Computed values

Task: estimate the DFT-LDA result for a Ni substitutional on Fe in LaFeSn3 [I4mm, No. 107] (1 in 5).
Answer: DOS within ~0.4 eV of EF 0.571 states/eV per atom

Task: estimate the HSE06 hybrid DFT result for Cu2Sn2As3Sb [C2].
Answer: DOS within ~0.4 eV of EF 0.351 states/eV per atom

Task: estimate the OFR2 result for Pt2NiPdAu2Ga2 [P4mm, No. 99].
Answer: DOS within ~0.4 eV of EF 0.330 states/eV per atom

Task: estimate the DFT-LDA result for Au5AgSb [P4/mmm, No. 123].
Answer: DOS within ~0.4 eV of EF 0.356 states/eV per atom

Q: What does r2SCAN meta-GGA give for a neutral Sr vacancy defect in Sr2CaPd3Sb4 [P-4m2, No. 115] (30-atom cell)?
A: The DOS within ~0.4 eV of EF is 0.411 states/eV per atom.

Q: What does GGA-PBEsol give for a Hf substitutional on La (site 1 of 2) in LaZnSn [P6_3/mmc, No. 194] (1 in 12)?
A: The DOS within ~0.4 eV of EF is 0.321 states/eV per atom.

Task: estimate the GGA-PBEsol result for K substituting for Ba in BaTaSe3 [P63/mmc] (1 in 6).
Answer: DOS within ~0.4 eV of EF 0.286 states/eV per atom

Task: estimate the r2SCAN meta-GGA result for Co4PtNi8 [C2/m, No. 12].
Answer: DOS within ~0.4 eV of EF 1.010 states/eV per atom, DOS spin polarization near EF -72.14 % and max. atomic spin moment ms 2.022 Bohr magnetons

Q: What does r2SCAN meta-GGA give for Co3Pt2NiSi3 [P3m1, No. 156]?
A: The DOS within ~0.4 eV of EF is 0.578 states/eV per atom.

Task: estimate the r2SCAN+SOC result for MoPt2-type WPt2.
Answer: DOS within ~0.4 eV of EF 0.494 states/eV per atom

Task: estimate the rev-vdW-DF2 result for a neutral Ga-on-Hf antisite defect in Hf3Rh2NiGa3 [P31m, No. 157] (27-atom cell).
Answer: DOS within ~0.4 eV of EF 0.496 states/eV per atom

Task: estimate the r2SCAN meta-GGA result for Mo substituting for Fe in ScFeAl5 [P4/mmm] (1 in 4).
Answer: DOS within ~0.4 eV of EF 0.445 states/eV per atom

Q: What does GGA-PBEsol give for La2Pt3SnSi4 [P-4m2]?
A: The DOS within ~0.4 eV of EF is 0.294 states/eV per atom.

Q: What does GGA-PBEsol give for ScMn6GaGe5 [P-6m2, No. 187]?
A: The DOS within ~0.4 eV of EF is 0.677 states/eV per atom, the DOS spin polarization near EF is 28.42 % and the max. atomic spin moment ms is 1.895 Bohr magnetons.

Task: estimate the GGA-PBEsol result for a neutral Ti vacancy (site 4 of 4) in Ti3Ru2 [P4/mmm] (40-atom cell).
Answer: DOS within ~0.4 eV of EF 0.580 states/eV per atom

Task: estimate the HSE12s result for a neutral Al vacancy defect (site 4 of 4) in CaMg3Al8 [P3m1, No. 156] (36-atom cell).
Answer: DOS within ~0.4 eV of EF 0.394 states/eV per atom

Q: What does GGA-PBEsol give for a neutral C vacancy in ZrTiCSe [P63mc] (32-atom cell)?
A: The DOS within ~0.4 eV of EF is 0.410 states/eV per atom.

Task: estimate the r2SCAN meta-GGA result for a neutral P interstitial in La2RuPt3P4 [P-4m2, No. 115] (30-atom cell).
Answer: DOS within ~0.4 eV of EF 0.341 states/eV per atom

Q: What does r2SCAN+SOC give for a Pb substitutional on Sn in TaSn2 [P3_212, No. 153] (1 in 18)?
A: The DOS within ~0.4 eV of EF is 0.396 states/eV per atom.

Task: estimate the BLYP result for NbNiCuAl [I-4m2, No. 119].
Answer: DOS within ~0.4 eV of EF 0.592 states/eV per atom

Task: estimate the HSE12s result for Mg2IrSi2 [P4/mbm, No. 127].
Answer: DOS within ~0.4 eV of EF 0.138 states/eV per atom

Task: estimate the r2SCAN+D3(BJ) result for a Ca substitutional on Ta (13-fold site) in Ta2Se [P4/nmm, No. 129] (1 in 16).
Answer: DOS within ~0.4 eV of EF 0.398 states/eV per atom

Q: What does HSE06 hybrid DFT give for Ba2TiMoO6 [Fm-3m] (remark: doubtful)?
A: The DOS within ~0.4 eV of EF is 0.361 states/eV per atom.

Q: What does HSE06 hybrid DFT give for a neutral B vacancy defect in Pt5B2 [P-1, No. 2] (28-atom cell)?
A: The DOS within ~0.4 eV of EF is 0.286 states/eV per atom.